Simulation summary

With DFT (r2SCAN), we obtain for interstitial H in Fe2Pt (space group I41/amd) a binding energy of an extra hydrogen atom to the host lattice of -0.07 eV, a volume change on inserting one H atom of 0.8 Å^3, a change in total magnetic moment of the cell on adding one H atom of -0.60 Bohr magnetons and a net moment loss −ΔM on addition of one H atom of 0.60 Bohr magnetons.

Calculations on interstitial H in NbMo3B4 (space group Cm) with DFT (r2SCAN) yield a binding energy of an extra hydrogen atom to the host lattice of -1.13 eV, a volume change on inserting one H atom of 2.6 Å^3 and a change in total magnetic moment of the cell on adding one H atom of 0.00 Bohr magnetons.

With DFT (r2SCAN), we obtain for the point defect Hᵢ in half-Heusler TiCoSn (remark: in a cell of 12 atoms) a binding energy of an extra hydrogen atom to the host lattice of 0.25 eV and a volume change on inserting one H atom of 1.0 Å^3.

Calculations on the point defect Hᵢ in SiB₃₁P₃₂ (space group R3m, rhombohedral) with r²SCAN+rVV10 yield a binding energy of an extra hydrogen atom to the host lattice of -0.73 eV and a volume change on inserting one H atom of 4.1 Å^3.

Calculations on the point defect Hᵢ in intermetallic Y₃Ni₂ (space group C2/m, monoclinic) with DFT (r2SCAN) yield a binding energy of an extra hydrogen atom to the host lattice of 0.97 eV, a volume change on inserting one H atom of 1.6 Å^3 and a change in total magnetic moment of the cell on adding one H atom of -1.45 Bohr magnetons.

Calculations on interstitial H in HfTi2N3 (space group C2/m) with DFT (r2SCAN) yield a binding energy of an extra hydrogen atom to the host lattice of -1.97 eV, a volume change on inserting one H atom of 3.3 Å^3 and a change in total magnetic moment of the cell on adding one H atom of 0.00 Bohr magnetons.

With DFT (r2SCAN), we obtain for the point defect Hᵢ in titanium beryllium carbide (TiBe₂C₂) (space group P3̄m1, trigonal) a binding energy of an extra hydrogen atom to the host lattice of -1.30 eV, a volume change on inserting one H atom of 2.8 Å^3 and a change in total magnetic moment of the cell on adding one H atom of 0.00 Bohr magnetons.

Calculations on the point defect Hᵢ in vanadium aluminum boride (VAlB₄) (space group Immm, orthorhombic) with DFT (r2SCAN) (remark: in a cell of 24 atoms) yield a binding energy of an extra hydrogen atom to the host lattice of -1.82 eV and a volume change on inserting one H atom of 2.4 Å^3.